{"formula": "rhombohedral Mg1 O6 Sn1 Y2", "sg": "#146", "xc": "r2SCAN", "powder SHG coefficient [pm/V]": 1.12, "d_max for E(2ω) ∥ E(ω) [pm/V]": 1.66, "Miller's rule coefficient Δ [pm/V]": 0.051}
{"formula": "monoclinic O19 Sr7 W4", "sg": "#12", "case": "electrons", "xc": "HSE06+SOC", "Seebeck coefficient α for a doping density of 1e+18/cm³ at 300 K [uV/K]": -652, "Seebeck coefficient α for a doping density of 1e+19/cm³ at 300 K [uV/K]": -454, "Seebeck coefficient α for a doping density of 1e+20/cm³ at 300 K [uV/K]": -255, "Seebeck coefficient α for a doping density of 1e+21/cm³ at 300 K [uV/K]": -69}
{"formula": "triclinic Ge4 S1 Se3", "sg": "#2", "case": "electrons", "xc": "HSE06+SOC", "Seebeck coefficient α for a doping density of 1e+18/cm³ at 600 K [uV/K]": -640, "Seebeck coefficient α for a doping density of 1e+19/cm³ at 600 K [uV/K]": -443, "Seebeck coefficient α for a doping density of 1e+20/cm³ at 600 K [uV/K]": -250, "Seebeck coefficient α for a doping density of 1e+21/cm³ at 600 K [uV/K]": -82}
{"formula": "monoclinic Ge3 Si1 Ti4", "sg": "#11", "xc": "r2SCAN", "vibrational free energy at 50 K [meV/atom]": 43, "vibrational free energy at 100 K [meV/atom]": 41, "vibrational free energy at 200 K [meV/atom]": 29, "vibrational free energy at 298 K [meV/atom]": 7, "vibrational free energy at 600 K [meV/atom]": -101, "vibrational free energy at 1000 K [meV/atom]": -302}
{"formula": "Sr2Ga2SiO7", "sg": "P21", "xc": "r2SCAN", "Raman shift of the strongest line [cm⁻¹]": 511, "percent area of the most intense Raman band": 15, "Raman efficiency (strongest line) [×10⁻⁹ per cm per sr]": 21, "total Raman efficiency S_tot [×10⁻⁹ per cm per sr]": 140, "⟨ε∞⟩": 2.98}
{"formula": "monoclinic Ag1 Cu1 O4 Pt1", "sg": "#12", "xc": "r2SCAN", "calculated energy band gap [eV]": 0.00}
{"formula": "tetragonal Al3 Ru2", "sg": "#139", "case": "at 600 kelvin", "xc": "r2SCAN", "median MFP of heat-carrying phonons [nm]": 21, "thermal-conductivity-weighted median phonon group velocity [km/s]": 3.7, "median phonon lifetime (heat-carrying modes) [ps]": 4.9}
{"formula": "monoclinic Ge2 Mg1 Mn1 O6", "sg": "#15", "xc": "r2SCAN+U", "vibrational free energy at 50 K [meV/atom]": 73, "vibrational free energy at 100 K [meV/atom]": 72, "vibrational free energy at 200 K [meV/atom]": 65, "vibrational free energy at 298 K [meV/atom]": 50, "vibrational free energy at 600 K [meV/atom]": -29, "vibrational free energy at 1000 K [meV/atom]": -188}